Computed values

## tetragonal NdVO4
r2SCAN+D4 results
remark: the highest of several in any direction
νLO(Γ): 960 1/cm

## CuFeS2 (I-42d)
r2SCAN+D3 results
remark: D3 may have made this false; the highest of several in any direction; with PBEsol+U's ε∞
νLO(Γ): 393 1/cm

## zero-dimensional perovskite Cs4PbBr6
LDA results
remark: the highest of several in any direction
νLO(Γ): 135 1/cm

## rutile-type MnF2
r2SCAN+D3 results
remark: D3 may have made this false; the highest of several in any direction; with HSE06's ε∞
νLO(Γ): 513 1/cm

## RbFeMo2O8 (P-3m1)
BLYP results
remark: the highest of several in any direction
νLO(Γ): 912 1/cm

## pyrophanite (MnTiO3) (R-3)
B3LYP results
remark: the highest of several in any direction
νLO(Γ): 749 1/cm

## tetragonal BaWO4
B3LYP results
remark: the highest of several in any direction
νLO(Γ): 896 1/cm

## trigonal Li2ZrF6
PBE+D3 results
remark: the highest of several in any direction
νLO(Γ): 614 1/cm

## alpha-KHF2
B3LYP results
remark: the highest of several in any direction
νLO(Γ): 1665 1/cm

## monoclinic GaTe (C2/m)
GGA-PBE results
remark: the highest of several in any direction
νLO(Γ): 261 1/cm

## 1T-ZrSe2 (P-3m1)
r²SCAN results
remark: the highest of several in any direction
νLO(Γ): 260 1/cm

## rocksalt EuS
AM05 results
remark: the same as its TO mode, since it is a metal in this method
νLO(Γ): 216 1/cm
experiment: zone-centre LO phonon 278 cm⁻¹ (cubic, 2 K, IR measurement)

## Li2GeO3 (Cmc2_1)
HSEsol results
remark: the highest of several in any direction
νLO(Γ): 927 1/cm

## gadolinium orthoferrite (GdFeO3)
revPBE results
remark: the highest of several in any direction
νLO(Γ): 524 1/cm

## YVO4 (I41/amd)
HSE06+D3 results
remark: the highest of several in any direction
νLO(Γ): 1007 1/cm

## orthorhombic PdSe2 (Pbca)
PBE0 results
remark: the highest of several in any direction
νLO(Γ): 267 1/cm

## rock-salt NbC (Fm-3m)
HSE06+D3 results
remark: the same as its TO mode, since it is a metal in this method
νLO(Γ): 580 1/cm

## double perovskite Ba2MgWO6
HSEsol results
remark: the highest of several
νLO(Γ): 732 1/cm

## NaCl-type YbS
revTPSS results
remark: the same as its TO mode, since it is a metal in this method
νLO(Γ): 245 1/cm
experiment: zone-centre LO phonon 276 cm⁻¹ (77 K, IR)

## wurtzite CdSe
BLYP results
remark: the highest of several in any direction
νLO(Γ): 178 1/cm
experiment: zone-centre LO phonon 213.9 cm⁻¹ (wurtzite, E1, Raman)

## tetragonal Na3PS4 (P-42_1c)
r2SCAN0 results
remark: the highest of several in any direction
νLO(Γ): 590 1/cm

## perovskite KCoF3 (Pm-3m)
r2SCAN+D4 results
remark: the highest of several; with PBEsol+U's ε∞
νLO(Γ): 523 1/cm

## SbSeI (Pnma)
revPBE results
remark: it relaxed far from the starting structure; the highest of several in any direction
νLO(Γ): 229 1/cm

## wurtzite BeO
r2SCANh results
remark: the highest of several in any direction
νLO(Γ): 1126 1/cm
experiment: zone-centre LO phonon 1085 cm⁻¹ (wurtzite, single crystal, A1)